{"formula": "monoclinic Ge₅SSe₂Te₂", "sg": "#8", "xc": "HSEsol", "theoretical minimum vertical band gap [eV]": 0.503}
{"formula": "alpha-LiGaO2", "sg": "R-3m", "xc": "HSE06@PBE", "theoretical minimum vertical band gap [eV]": 6.373, "experimental value": "LiGaO2 (orthorhombic, Pna21): band gap = 5.6 eV"}
{"formula": "rhombohedral ZnSnS₂", "sg": "#160", "case": "sheet, 3L", "xc": "GLLB-SC", "theoretical minimum vertical band gap [eV]": 2.386}
{"formula": "CuPt-ordered GaP₀.₅As₀.₅(112̄0) slab", "sg": "#160", "case": "11.8 Å thin film", "xc": "DFT (PBEsol)", "theoretical minimum vertical band gap [eV]": 1.388, "experimental value": "GaP0.5As0.5 (alloy, F-43m): smallest direct gap = 2.04 eV (polycrystal, 1e+17 carriers per cm³, 300 K, electroreflectance)"}
{"formula": "GaAl2N3", "case": "(010) film, about 14 Å thick ({110} on the underlying cubic axes), with In for the outermost Al", "xc": "DFT (PBEsol)", "theoretical minimum vertical band gap [eV]": 0.303}
{"formula": "monoclinic ordered Hf₀.₅Zr₀.₅O₂(100) slab", "sg": "#4", "case": "10.1 Å thin film", "xc": "AM05", "theoretical minimum vertical band gap [eV]": 3.419}
{"formula": "monoclinic BiSbS₃", "sg": "#11", "xc": "HSE06@PBE", "theoretical minimum vertical band gap [eV]": 0.943}
{"formula": "monoclinic SnGeSb₂Te₅(010) slab", "sg": "#8", "case": "12.2 Å thin film", "xc": "DFT (PBE)", "theoretical minimum vertical band gap [eV]": 0.535}
{"formula": "Mg5ZnO6", "sg": "Cmmm", "case": "(010) surface, 6.3 Å film", "xc": "DFT-LDA", "theoretical minimum vertical band gap [eV]": 3.336}
{"formula": "trigonal B₂AsSb(112̄0) slab", "sg": "#156", "case": "3.6 Å thin film", "xc": "PBEsol+D3(BJ)", "theoretical minimum vertical band gap [eV]": 1.099}
{"formula": "Li3AgPCl", "sg": "R3m", "xc": "DFT (r2SCAN)", "theoretical minimum vertical band gap [eV]": 2.552}
{"formula": "Cs2PtBr6", "case": "(110) film, about 8 Å thick, with F for the outermost Br", "xc": "hybrid DFT (HSE06)", "theoretical minimum vertical band gap [eV]": 2.905}